Calculated properties

According to PBEsol, HfZr2N (space group Cmc21) has a calculated VBM–CBM gap of 0.00 eV.

At the r2SCAN level, MgLa₂CN (space group Cmmm) (1:1 superlattice) shows a volume of 20.3 Å^3/atom.

According to r2SCAN, Y₂Pt₄PbGe (space group P3̄m1) (1:1 superlattice) has a volume of 19.9 Å^3/atom.

At the HSE06 level, VCoNiSi₃ (space group R3m) shows a formation energy from the elements of -0.37 eV/atom.

At the WC level, Sc2Ni8ZnAu (space group P-4m2) (1 + 1 superlattice) shows a density of electronic states g(E) within roughly 0.4 eV on either side of the Fermi level of 0.929 states/eV per atom.

According to PBEsol, Pd2Al (space group I4/mcm) has a density of electronic states g(E) within roughly 0.4 eV on either side of the Fermi level of 0.366 states/eV per atom.

According to BEEF-vdW, BaGa₃Ge (space group I4mm) has a density of electronic states g(E) within roughly 0.4 eV on either side of the Fermi level of 0.318 states/eV per atom.

According to r2SCAN, Hf2OsIn3 (space group P63/mmc) has a formation energy from the elements of -0.05 eV/atom.